First-principles data

GaIr2Ti [P4/mmm, no. 123]; PET-OMat-S (machine-learned potential); C44 71.74 GPa; VRH Poisson's ratio 0.333; longitudinal sound velocity vl (polycrystalline) 4.756 km/s; shear sound speed (polycrystalline) 2.380 km/s; Debye characteristic temperature from elastic data 324.4 K
NiScLiGe [F-43m, no. 216]; GGA-PBEsol; C44 94.14 GPa; VRH Poisson's ratio 0.225; longitudinal sound velocity vl (polycrystalline) 6.094 km/s; shear sound speed (polycrystalline) 3.631 km/s; Debye characteristic temperature from elastic data 504.2 K
SrMgCu [P4/nmm]; PET-OMAD-S (machine-learned potential); C44 20.39 GPa; VRH Poisson's ratio 0.313; longitudinal sound velocity vl (polycrystalline) 3.543 km/s; shear sound speed (polycrystalline) 1.849 km/s; Debye characteristic temperature from elastic data 209.9 K
NiCuZnAl [F-43m]; HSE; C44 103.3 GPa; VRH Poisson's ratio 0.327
BaSe2O6 [R3, no. 146]; SevenNet-0+D3(BJ) (machine-learned potential); C44 1.67 GPa; highest Γ-point phonon frequency of the simulation cell 833.8 cm-1; VRH Poisson's ratio 0.342
BeMg2P2 [P3m1, no. 156]; PET-OMAD-S (machine-learned potential); C44 18.88 GPa; VRH Poisson's ratio 0.298; longitudinal sound velocity vl (polycrystalline) 6.557 km/s; shear sound speed (polycrystalline) 3.514 km/s; Debye characteristic temperature from elastic data 450.5 K
LaMgPd2Zn [I-4m2]; PET-MAD-S 1.6 (machine-learned potential); C44 23.48 GPa; VRH Poisson's ratio 0.394; longitudinal sound velocity vl (polycrystalline) 3.827 km/s; shear sound speed (polycrystalline) 1.603 km/s; Debye characteristic temperature from elastic data 198.5 K
Mg5PdZn [P4/mmm]; PET-OMat-S (machine-learned potential); C44 35.48 GPa; VRH Poisson's ratio 0.285; longitudinal sound velocity vl (polycrystalline) 4.907 km/s; shear sound speed (polycrystalline) 2.688 km/s; Debye characteristic temperature from elastic data 326.7 K
Pb6SnSe7 [R-3m]; PET-MAD-S 1.6 (machine-learned potential); C44 36.16 GPa; VRH Poisson's ratio 0.295; longitudinal sound velocity vl (polycrystalline) 3.158 km/s; shear sound speed (polycrystalline) 1.702 km/s; Debye characteristic temperature from elastic data 183.5 K
Co8N [Fm-3m, no. 225]; GGA-PBEsol; C44 134.0 GPa; largest local spin magnetic moment μ_spin 1.914 μ_B; VRH Poisson's ratio 0.301; longitudinal sound velocity vl (polycrystalline) 6.664 km/s; shear sound speed (polycrystalline) 3.556 km/s; Debye characteristic temperature from elastic data 550.7 K
PdLaSb [F-43m, no. 216]; AM05; C44 30.99 GPa; VRH Poisson's ratio 0.311; longitudinal sound velocity vl (polycrystalline) 4.138 km/s; shear sound speed (polycrystalline) 2.168 km/s; Debye characteristic temperature from elastic data 244.8 K
Al2AgAuTi2 [P-6m2, no. 187]; PET-OMAD-S (machine-learned potential); C44 43.70 GPa; VRH Poisson's ratio 0.310; longitudinal sound velocity vl (polycrystalline) 5.004 km/s; shear sound speed (polycrystalline) 2.624 km/s; Debye characteristic temperature from elastic data 346.8 K
ordered ZnS0.625Te0.375 [P3m1, no. 156]; PET-MAD-S 1.6 (machine-learned potential); C44 24.91 GPa; VRH Poisson's ratio 0.295; longitudinal sound velocity vl (polycrystalline) 4.559 km/s; shear sound speed (polycrystalline) 2.456 km/s; Debye characteristic temperature from elastic data 287.9 K
Ir7Fe [Fm-3m, no. 225]; HSE (remark: not the ground state); C44 272.7 GPa; largest local spin magnetic moment μ_spin 3.740 μ_B; VRH Poisson's ratio 0.240; longitudinal sound velocity vl (polycrystalline) 5.626 km/s; shear sound speed (polycrystalline) 3.291 km/s; Debye characteristic temperature from elastic data 451.6 K
SrS2 [I4/mcm]; PET-OMAD-S (machine-learned potential); C44 29.70 GPa; VRH Poisson's ratio 0.258; longitudinal sound velocity vl (polycrystalline) 4.989 km/s; shear sound speed (polycrystalline) 2.850 km/s; Debye characteristic temperature from elastic data 331.4 K
ordered ZnSe0.8Te0.2 [R3m, no. 160]; Stillinger-Weber (force field); C44 24.50 GPa; VRH Poisson's ratio 0.315; longitudinal sound velocity vl (polycrystalline) 4.675 km/s; shear sound speed (polycrystalline) 2.430 km/s; Debye characteristic temperature from elastic data 280.6 K
RhW4 [I4/m, no. 87]; SevenNet-l3i5 (machine-learned potential); C44 119.3 GPa; VRH Poisson's ratio 0.370; longitudinal sound velocity vl (polycrystalline) 4.686 km/s; shear sound speed (polycrystalline) 2.128 km/s; Debye characteristic temperature from elastic data 283.3 K
IrPSe [P2_13, no. 198]; vdW-DF2; C44 76.87 GPa; VRH Poisson's ratio 0.217; longitudinal sound velocity vl (polycrystalline) 5.304 km/s; shear sound speed (polycrystalline) 3.189 km/s; Debye characteristic temperature from elastic data 396.9 K
ScAg3Cl6 [R-3, no. 148]; DFT-LDA; C44 11.75 GPa; highest Γ-point phonon frequency of the simulation cell 300.5 cm-1; VRH Poisson's ratio 0.394; longitudinal sound velocity vl (polycrystalline) 3.813 km/s; shear sound speed (polycrystalline) 1.593 km/s; Debye characteristic temperature from elastic data 192.5 K
ScAu5 [P-62m]; GGA-PBEsol; C44 31.01 GPa; direction-averaged Drude plasma frequency 5.382 eV; unscreened plasma energy in the basal plane 4.650 eV; Drude plasma energy ħω_p along the c axis 6.607 eV; ⟨ρλ⟩ (orientational average) 12.10 10⁻¹⁶ Ω m²; ρ0λ within the basal plane 14.08 10⁻¹⁶ Ω m²
Be2Cd3Se2Te3 [R3m, no. 160]; PET-OMAD-S (machine-learned potential); C44 15.43 GPa; VRH Poisson's ratio 0.345; longitudinal sound velocity vl (polycrystalline) 3.581 km/s; shear sound speed (polycrystalline) 1.743 km/s; Debye characteristic temperature from elastic data 194.7 K
PbSn2Si [P3m1, no. 156]; PET-OMat-S (machine-learned potential); C44 16.41 GPa; VRH Poisson's ratio 0.290; longitudinal sound velocity vl (polycrystalline) 3.288 km/s; shear sound speed (polycrystalline) 1.788 km/s; Debye characteristic temperature from elastic data 183.8 K
Sc3AgZn3Si2 [P-62m]; PET-MAD-S 1.6 (machine-learned potential); C44 77.29 GPa; VRH Poisson's ratio 0.244; longitudinal sound velocity vl (polycrystalline) 5.637 km/s; shear sound speed (polycrystalline) 3.281 km/s; Debye characteristic temperature from elastic data 422.4 K
NaK2P [F-43m, no. 216]; GGA-PBEsol; C44 9.38 GPa; VRH Poisson's ratio 0.321; longitudinal sound velocity vl (polycrystalline) 3.904 km/s